First-principles data

OH-terminated amorphous TiO2 (4.1 OH nm⁻²), reaction HfCl4 → HfCl4* (between the inhibitors) at a full inhibitor layer of 3-hexyne (bound by hexyne + H* → C6H11*; 2.7 per nm²), lateral cell area: 1.46 nm² | HSE06-D3(BJ)//r²SCAN+rVV10 (remark: not checked against measurements; one patch of a glass that a learned potential made) | reaction energy (from the separated reactants to the adsorbed products) -2.18 eV
the reaction ring-C6* → chain-C6* on Ir(211), chain-C6: a chain of bare carbon atoms, ring-C6: a ring of bare carbon atoms | r²SCAN+rVV10//rev-vdW-DF2 (remark: not checked against measurements) | reaction energy (each species adsorbed separately) -1.55 eV
Nb(N(CH3)2)4* dissociation to Nb(N(CH3)2)3* + N(CH3)2* on the Si termination of NbSi2(10-12) | r²SCAN+rVV10//rev-vdW-DF2 (remark: this method puts whole depositions too far uphill) | reaction energy (each species adsorbed separately) -2.14 eV
Nb(110) with 0.8 F per nm² on its terrace, etch step *NbO + *F → NbOF(g) (the Nb is an adatom, and takes F from the terrace), 1.23 nm² cell | RPBE//r²SCAN+rVV10 (remark: not checked against measurements; its electronic state is in doubt) | reaction energy (to the adsorbed products, before desorption) 0.05 eV | reaction energy (to the adsorbed product in its lowest form found) -0.36 eV
otherwise H-covered Ge/Si(001)-(2×1) with 1 ML Ge, reaction SiHCl* → Si* + HCl(g) (elimination from an adsorbed fragment; the group's Cl leaves with one of its own H atoms) bridging the two atoms of one dimer (Ge and Ge), 2.36 nm² slab cell | HSE06-D3(BJ)//r²SCAN+rVV10 with a CCSD(T) cluster correction (remark: not checked against measurements) | reaction energy (to the separated products) 2.23 eV | reaction energy (to the adsorbed products, before desorption) 2.11 eV | desorption energy of the gaseous product 0.12 eV
decomposition of adsorbed SiF2(CH3)2 to adsorbed SiF2CH3 and adsorbed CH3 on the Mo(110) surface | optB88-vdW//rev-vdW-DF2 (remark: not checked against measurements) | reaction energy (each species adsorbed separately) -0.88 eV
a-Si3N4 with 4.3 NH2/nm² and 4.3 NH/nm², reaction B2H6 → B2H6* (in which its B-H bond parts), lateral cell area: 1.16 nm² | rev-vdW-DF2//r²SCAN+rVV10 (remark: not checked against measurements; its edge-sharing tetrahedra may be unusually reactive; one patch of a glass that a learned potential made; other bonds change too; the slab has a lower form) | reaction energy (from the separated reactants to the adsorbed products) -0.93 eV
elementary step Ta(CH3)* → Ta* + CH3* on the Al-terminated Al3Ta(110) slab | rev-vdW-DF2 (remark: this method puts whole depositions too far uphill) | reaction energy (each species adsorbed separately) 0.47 eV